Calculated properties

Crystal & Space group & Theory & Remark & Result \\
\hline
Mg7Rh2Sn2 & Immm & DFT (r2SCAN) & - & bare plasma frequency ωpl 4.89 eV; root-mean-square Fermi velocity 7.47 ×10⁵ m/s; figure of merit ρ0λ 16.2 ×10⁻¹⁶ Ω m²; minimum plasma frequency 4.44 eV; maximum Drude plasma frequency 5.25 eV; ρλ product along the best axis 13.9 ×10⁻¹⁶ Ω m² \\
Cu3Al & I4/mmm & DFT (r2SCAN) & - & CIELAB lightness L* 78; a* value 29; CIE 1976 b* coordinate 3; C* value in CIELAB color space 29 \\
YAlSe3 & Cmc21 & r2SCAN+rVV10 & - & Vzz at the Y nucleus 2.80 ×10²¹ V/m²; asymmetry parameter of the electric field gradient at Y 0.65; Vzz at the Al nucleus 1.15 ×10²¹ V/m²; asymmetry parameter of the electric field gradient at Al 0.52; Al quadrupolar coupling constant CQ (absolute value) 4.09 MHz; highest NQR transition frequency for Al 1.17 MHz \\
Ag2BiF5 & Pnma & r2SCAN shifted to the HSE06 gap + SOC & - & n (E ∥ a, λ = 589 nm) 1.88; refractive index for 589 nm light polarised parallel to the b-axis 1.86; n (E ∥ c, λ = 589 nm) 1.88 \\
La3Cu2Al7 & R-3m & DFT (r2SCAN) & - & E_form -0.51 eV/atom \\
LiCl·H2O & Cmcm & DFT (r2SCAN) & - & H quadrupolar coupling constant CQ (absolute value) 0.251 MHz; highest NQR transition frequency for H 0.196 MHz; Vzz at the Cl nucleus 0.87 ×10²¹ V/m²; asymmetry parameter of the electric field gradient at Cl 0.91; Cl quadrupolar coupling constant CQ (absolute value) 1.71 MHz; highest NQR transition frequency for Cl 0.967 MHz \\
BiMgCrO5 & P21/c & r2SCAN+U & - & Mg quadrupolar coupling constant CQ (absolute value) 4.47 MHz; highest NQR transition frequency for Mg 1.29 MHz; Vzz at the Cr nucleus -7.42 ×10²¹ V/m²; asymmetry parameter of the electric field gradient at Cr 0.34; Cr quadrupolar coupling constant CQ (absolute value) 26.9 MHz; highest NQR transition frequency for Cr 13.7 MHz \\
La2Rh2Cu & C2/c & DFT (r2SCAN) & - & mean La Bader volume 21.9 Å³; mean Rh Bader volume 22.3 Å³; mean Cu Bader volume 18.0 Å³ \\
Pd5In2Bi & I4/mmm & DFT (r2SCAN) & - & E_form -0.40 eV/atom \\
CsAgCaCl4 & P21/m & r2SCAN+rVV10 & - & splitting of the top two valence bands 0.02 eV \\
Rb2YAcO4 & P2/m & DFT (r2SCAN) & - & number of electrons in occupied 5f states per Ac atom 0.5; barycentre of the filled part of the Ac 5f band referenced to the valence band edge Ev -1.35 eV; number of electrons in occupied 2p states per O atom 5.0; barycentre of the filled part of the O 2p band referenced to the valence band edge Ev -1.40 eV \\
Rb3ErY2Se6 & C2/m & hybrid DFT (HSE06) & 4f levels left out & calculated smallest direct gap 3.28 eV \\
Mg2RhAu4 & I4/mmm & DFT (r2SCAN) & - & ρλ along the worst axis 22.5 ×10⁻¹⁶ Ω m² \\
Mn2VSi & Fm-3m & DFT (r2SCAN) & - & fractional change in magnetic moment per fractional change in volume 2.32; modulus of hydrostatic compression 254 GPa \\
SrP8N14 & Cmcm & DFT (r2SCAN) & - & elastic stiffness C11 294 GPa; elastic stiffness C12 95.0 GPa; elastic stiffness C13 62.5 GPa; elastic stiffness C22 292 GPa; elastic stiffness C23 55.8 GPa; elastic stiffness C33 216 GPa \\
TmAu3Al7 & R-3c & DFT (r2SCAN) & - & density of states at the Fermi level 0.18 per eV per atom \\
CaAg3F12 & R-3c & DFT (r2SCAN) & - & mean Bader effective charge QB of Ag 1.59 e; mean Bader effective charge QB of Ca 1.71 e; mean Bader effective charge QB of F -0.54 e \\
Fr2RbTlBr6 & Fm-3m & hybrid DFT (HSE06) & - & calculated smallest direct gap 2.75 eV; calculated band gap including spin-orbit coupling 2.63 eV; calculated min. direct gap (incl. SOC) 2.65 eV \\
Sr2Pt3Zn & P63/mmc & DFT (r2SCAN) & - & ε2 at 0.5 eV excluding the intraband (Drude) term 53; ε2 at 0.75 eV excluding the intraband (Drude) term 55; ε2 at 1 eV excluding the intraband (Drude) term 28; ε2 at 1.25 eV excluding the intraband (Drude) term 18; ε2 at 1.5 eV excluding the intraband (Drude) term 17; ε2 at 2 eV excluding the intraband (Drude) term 18 \\
YNi2GaSi & P4/nmm & DFT (r2SCAN) & - & bare plasma frequency ωpl 4.77 eV; root-mean-square Fermi velocity 4.73 ×10⁵ m/s; figure of merit ρ0λ 10.7 ×10⁻¹⁶ Ω m²; minimum plasma frequency 3.62 eV; maximum Drude plasma frequency 5.25 eV; ρλ product along the best axis 8.76 ×10⁻¹⁶ Ω m² \\
Mg3Ir2Al & Fd-3m & DFT (r2SCAN) & - & distance between the nearest iridium and aluminum atoms 2.57 Å; distance between the nearest magnesium and iridium atoms 2.73 Å \\
NaCuSe3 & C2/c & DFT (r2SCAN) & - & CIELAB lightness L* 64; a* value 0.00; CIE 1976 b* coordinate 14; C* value in CIELAB color space 14 \\
MgMnCrS4 & C2/c & DFT (r2SCAN) & - & Vzz at the Mg nucleus 0.28 ×10²¹ V/m²; asymmetry parameter of the electric field gradient at Mg 0.66; Mg quadrupolar coupling constant CQ (absolute value) 1.34 MHz; highest NQR transition frequency for Mg 0.375 MHz; Vzz at the Mn nucleus -1.52 ×10²¹ V/m²; asymmetry parameter of the electric field gradient at Mn 0.32 \\
RhPTe & Pca2_1 & r2SCAN + SOC & - & valence-band spin splitting Δv 100 meV; spin splitting of the conduction band 16 meV \\
LiPtIn2 & Fm-3m & DFT (r2SCAN) & - & number of electrons in occupied 5d states per Pt atom 9.1; occupied Pt 5d band center relative to the Fermi level -3.69 eV; number of electrons in occupied 5s states per In atom 1.1; occupied In 5s band center relative to the Fermi level -6.51 eV; number of electrons in occupied 5p states per In atom 2.3; occupied In 5p band center relative to the Fermi level -3.74 eV \\
NiCuZn2 & Fm-3m & DFT (r2SCAN) & - & number of electrons in occupied 3d states per Ni atom 9.1; occupied Ni 3d band center relative to the Fermi level -1.69 eV; number of electrons in occupied 3d states per Cu atom 9.8; occupied Cu 3d band center relative to the Fermi level -3.45 eV; number of electrons in occupied 3d states per Zn atom 10; occupied Zn 3d band center relative to the Fermi level -7.58 eV \\
Ir2MnAl & P4/mmm & DFT (r2SCAN) & - & ρλ along the worst axis 72.0 ×10⁻¹⁶ Ω m² \\
ordered CaAu2In0.5Al1.5 & P-4m2 & DFT (r2SCAN) & - & ρλ along the worst axis 42.3 ×10⁻¹⁶ Ω m² \\
Tl2TbErSe4 & P2/m & hybrid DFT (HSE06) & 4f levels left out & calculated smallest direct gap 1.81 eV; calculated band gap including spin-orbit coupling 1.54 eV; calculated min. direct gap (incl. SOC) 1.76 eV \\
Cs2Co3F8 & C2/m & r2SCAN+U & - & number of electrons in occupied 5p states per Cs atom 6.0; barycentre of the filled part of the Cs 5p band referenced to the valence band edge Ev -6.99 eV; number of electrons in occupied 3d states per Co atom 7.1; barycentre of the filled part of the Co 3d band referenced to the valence band edge Ev -2.40 eV; number of electrons in occupied 2p states per F atom 5.8; barycentre of the filled part of the F 2p band referenced to the valence band edge Ev -3.89 eV \\
Pd2AgAu3 & P4/mmm & DFT (r2SCAN) & - & spectral extent of optical hyperbolicity 0.00 eV; mean imaginary part of the interband dielectric function from 800 to 2500 nm 24 \\
HfZr4Rh & C2/m & DFT (r2SCAN) & - & C_abs/V of a small sphere in water (400–700 nm) 14 μm²/μm³; C_abs/V of a small sphere in water (700–1350 nm) 4.1 μm²/μm³ \\